Computed values

WPt (space group P4/nmm, tetragonal) by LDA -> D(EF) 0.520 states/eV per atom, Fermi-surface average of vF 5.859 10⁵ m/s
Ir₂TlGe₂ (space group P3̄m1, trigonal), on the lattice of Ir2TlSi2 by TPSS -> D(EF) 0.226 states/eV per atom